Crystal; System; Theory; Remark; Surface stress along the cell's 5.14 Å edge (positive if tensile) [N/m]; Surface stress perpendicular to the cell's 5.14 Å edge (positive if tensile) [N/m]; Magnitude of the shear surface stress along the cell's 5.14 Å edge [N/m]
unsupported 6-cation-layer Hf0.5Zr0.5O2 (010) slab cleaved from the antipolar Pbca phase; indexing cell: 10.0 × 5.2 × 5.1 Å, cation order: alternating Hf/Zr planes, biaxial strain: +1.5%, adsorbates: none; r2SCAN+rVV10; "not checked against measurements; it may have no barrier to the lower form; only metastable"; -2.22; -3.87; 0.00